First-principles data

Task: estimate the r²SCAN+rVV10//rev-vdW-DF2 result for CH$_{3}$F(ads) on Mo(110) (remark: the same calculation in rev-vdW-DF2 missed its lab check).
Answer: surface binding energy of the adsorbate, E$_{b}$ (negative if bound) -0.45 eV and formation energy referenced to gas-phase CH$_{4}$, HF and H$_{2}$ 0.75 eV

Q: What does RPBE//rev-vdW-DF2 give for H$_{2}$O(ads) on Ru(10-11) (remark: the same calculation in rev-vdW-DF2 missed its lab check)?
A: The surface binding energy of the adsorbate, E$_{b}$ (negative if bound) is -0.26 eV.

Task: estimate the r²SCAN+rVV10 result for BCl$_{3}$ adsorbed on the fluorinated wurtzite ZnO(10-10) surface with a surface F density of 11.9 nm⁻² (coverage 0.75 per nm², intact) (remark: not checked against measurements; the surface is metastable, as it has a lower form; at best metastable, as a reacted form is lower in r2SCAN+rVV10; a bond of the surface opens).
Answer: adsorption energy, negative when adsorption is favourable -1.12 eV

Q: What does RPBE-D3//r²SCAN+rVV10 give for TiBr$_{4}$ adsorbate on the (0001) surface of α-quartz SiO$_{2}$ with a geminal silanol coverage of 9.7 per nm² (coverage 0.70 per nm², intact) (remark: the same calculation in r2SCAN+rVV10 missed its lab check)?
A: The adsorption energy, negative when adsorption is favourable is -0.48 eV.

Q: What does r²SCAN+rVV10 give for octafluorocyclobutane adsorbed on β-Si3N4(0001) with 6.0 OH and 6.0 NH per nm² (coverage 0.67 per nm², intact) (remark: not checked against measurements; the surface is metastable, as it has a lower form)?
A: The adsorption energy, negative when adsorption is favourable is -0.55 eV.

Task: estimate the rev-vdW-DF2 result for SiH$_{3}$Cl(ads) on Si-terminated t-MoSi$_{2}$(112) (F precoverage = 14.5 nm⁻²) (1.24 nm² cell) (remark: this method missed its lab check on clean surfaces; the surface itself rearranges; the layer has a lower arrangement that the search missed; may include a further rebuilding of the surface).
Answer: surface binding energy of the adsorbate, E$_{b}$ (negative if bound) -0.35 eV and ΔΔE_ads vs. clean surface (positive = weaker binding) -0.01 eV

Q: What does r²SCAN+rVV10 give for H2O2 adsorbed on hydroxylated anatase TiO2(001), with 4.7 terminal OH per nm² (coverage 0.78 per nm², intact) (remark: not checked against measurements; the real surface's reconstruction is left out)?
A: The adsorption energy, negative when adsorption is favourable is -0.77 eV.

Q: What does rev-vdW-DF2//r²SCAN+rVV10 give for MgCp2 adsorbed on Ge(100)-(2×1), with one H on each dimer atom (coverage 0.78 per nm², intact) (remark: not checked against measurements)?
A: The adsorption energy, negative when adsorption is favourable is -0.46 eV.